First-principles data

Formula; Case; Theory; ¹¹⁵In nuclear quadrupole coupling constant [MHz]; Asymmetry parameter of the electric-field-gradient (EFG) tensor; Spin density integrated over the atom's Voronoi cell [electrons]; PAW-sphere s spin population of the atom [electrons]; N_p↑ − N_p↓ in the atom's PAW sphere [electrons]
bixbyite In2O3; V_{O}-Mg_{In} associate, charge +2, spin 1/2, on the In site with 6 O at a mean 2.19 Å, about C1 symmetry, nucleus: In with 6 O at 2.17 to 2.19 Å, 3.68 Å from the atom with the most spin; HSE06; 150; 0.05; -0.003; -0.002; -0.002